Simulation summary

KCuZrF₇ (potassium copper zirconium fluoride) (Cmcm, No. 63); r2SCAN+U; enthalpy of formation: -3.3 eV per atom
intermetallic CaScPt₂ (P4/mmm, No. 123); r2SCAN; intraband plasma frequency: 6.33 eV; rms Fermi velocity ⟨v_F²⟩^(1/2): 8.31 ×10⁵ m/s; interconnect figure of merit ρλ: 10.6 ×10⁻¹⁶ Ω m²; ħω_p,min: 6.28 eV; largest principal value of ωp: 6.36 eV; figure of merit ρλ along the optimal transport axis: 9.96 ×10⁻¹⁶ Ω m²
intermetallic Y₂Cr₂Ni₁₅ (R-3m, No. 166); r2SCAN; yttrium 4d occupation number per atom: 2.3; yttrium 4d band centre (filled states only, Fermi level at zero): -2.81 eV; chromium 3d occupation number per atom: 5.1; chromium 3d band centre (filled states only, Fermi level at zero): -2.25 eV; nickel 3d occupation number per atom: 8.8; nickel 3d band centre (filled states only, Fermi level at zero): -2.09 eV
Na₃Pa₂PuTe₆ (sodium protactinium plutonium telluride) (C2/m, No. 12); r2SCAN+rVV10; protactinium 6d occupation number per atom: 2.6; protactinium 5f occupation number per atom: 1.9; DOS-weighted average of E − E_VBM over occupied Pa 5f states: -0.79 eV; plutonium 6d occupation number per atom: 2.0; plutonium 5f occupation number per atom: 5.6; DOS-weighted average of E − E_VBM over occupied Pu 5f states: -0.71 eV
C₁₀H₁₆CoO₁₀ (P-1, No. 2); r2SCAN+U+rVV10; 300 K effective density of valence-band states NV: 4.1e+20 per cm³; energy offset ΔE to the next same-spin valence band: 0.61 eV; ΔE to VB top of opposite spin: 0.00 eV
intermetallic Ni₂In₃ (P-3m1, No. 164); r2SCAN; minimum Ni–In interatomic distance: 2.62 Å
Sr₃AgBiO₆ (strontium silver bismuth oxide) (R-3c, No. 167); r2SCAN; oxygen 2p occupation number per atom: 5.2; DOS-weighted average of E − E_VBM over occupied O 2p states: -2.04 eV
ordered Cs₀.₅Rb₀.₃₇₅Na₀.₁₂₅Cl (R-3m, No. 166); r2SCAN+rVV10; energy above the hull (EAH): 53 meV per atom; cohesive energy: 3.32 eV per atom; density: 3.12 g/cc